At the HSEsol level, trigonal Pb6SeS2Te3 (P31m, #157) shows a theoretical E_g^dir of 1.373 eV. According to LDA, trigonal MnSiSb2 (P3m1, #156) (+1.5% equibiaxial strain in (0001)) has a lattice constant a of 4.011 Å, a c-axis lattice parameter of 7.414 Å, a crystal density of 5.250 g/cm³, an average nearest-neighbor distance of 2.562 Å, a min. Mn–1NN distance of 2.549 Å and a longest Mn–neighbour distance in the first coordination sphere of 2.560 Å. According to PET-OMat-S (machine-learned potential), hexagonal PbZr3Hf2 (P-6m2, #187) has a ΔE_f of -0.03 eV atom⁻¹. At the PBEsol level, perovskite-type Rh3YB shows a DOS near E_F (about ±0.2 eV) of 0.683 states/eV per atom.